| crystal | symmetry | functional | shear modulus [GPa] | Young's modulus [GPa] |
|---|---|---|---|---|
| Na2ScInSe4 | P2/m | r2SCAN | 28 | 69 |
| TaGaSn | P4/nmm | r2SCAN | 50.4 | 133 |
| SrRuSi | P4/nmm | r2SCAN | 29 | 67 |
| Hg3Sb4Te4F28 | P-1 | r2SCAN+rVV10 | 8 | 22 |
| Cs2RuIr7Te16 | Pm | r2SCAN+rVV10 | 37 | 95 |
| Sc6N5F | C2/m | r2SCAN | 139 | 333 |
| Zn2Ti3Se2S6 | P4_332 | r2SCAN+rVV10 | 29 | 75 |
| LaCuTe2 | Pnma | r2SCAN+rVV10 | 11 | 30 |